First-principles data

HSE06 hybrid DFT gives CrGaAl2 in I4/mmm a density of states within about 0.4 eV of the Fermi level of 0.221 states/eV per atom and a largest spin moment on one atom of 3.301 μB. HSE06 hybrid DFT predicts that a Cu$_{Au}$ center (3-fold site) in Sr$_3$Au$_4$Al$_2$ in C2/m, #12 (1 out of 12) has a density of states within about 0.4 eV of the Fermi level of 0.443 states/eV per atom. r2SCAN meta-GGA gives a Cu$_{Fe}$ center in Ta$_2$CrFe in Fm$\bar{3}$m, #225 (1 out of 8) a density of states within about 0.4 eV of the Fermi level of 0.451 states/eV per atom. r2SCAN meta-GGA predicts that MgNiSi in P4/nmm, #129 has a density of states within about 0.4 eV of the Fermi level of 0.512 states/eV per atom. HSE06 hybrid DFT predicts that Mg9InGa2 in P4/mmm has a density of states within about 0.4 eV of the Fermi level of 0.346 states/eV per atom. HSE06 hybrid DFT predicts that N substituting for C (site 2 of 3) in TiTa2V3C3 in P3m1 (8.33% N) (remark: doubtful: differences from other cells or methods may come from unequal k-meshes, smearings or other settings) has a density of states within about 0.4 eV of the Fermi level of 0.337 states/eV per atom. OFR2 predicts that a P$_{C}$ center in Sc$_3$InC in R$\bar{3}$m, #166 (1 out of 7) has a density of states within about 0.4 eV of the Fermi level of 0.291 states/eV per atom. HSE06 hybrid DFT predicts that Ti$_4$CrGe$_3$ in I4/mcm, #140 has a density of states within about 0.4 eV of the Fermi level of 0.416 states/eV per atom. MS1 predicts that Si substituting for As (site 4 of 4) in In6AlP3As4 in Cm (1 in 12) has a density of states within about 0.4 eV of the Fermi level of 0.403 states/eV per atom. mBEEF gives a Ti$_{Zr}$ center (site 3 of 3) in Zr$_5$C$_3$N$_2$ in C2/m, #12 (1 out of 15) a density of states within about 0.4 eV of the Fermi level of 0.229 states/eV per atom. r2SCAN meta-GGA predicts that LaPt$_2$Ga in Pnma, #62 has a density of states within about 0.4 eV of the Fermi level of 0.489 states/eV per atom. DFT-LDA predicts that Sc substituting for Y in YPtP in P-6m2 (1 in 12) has a density of states within about 0.4 eV of the Fermi level of 0.401 states/eV per atom.